Calculated properties

formula	system	method	remark	Ir-N distance in the transition state (breaking bond) [Å]	magnitude of the transition state's imaginary frequency (rigid slab) [cm-1]	net Bader charge on the adsorbate in the transition state [e]	zero-point correction to the forward barrier [eV]
the reaction Ir(Me-amd)(CO)2* → Ir(CO)2* + Me-amd* on Ir(111) precovered with 15.5 Zn per nm²	1.61 nm² cell, Me-amd: N,N'-dimethylacetamidinate	rev-vdW-DF2	DFT didn't follow the whole path	2.20	102	-0.54	-0.02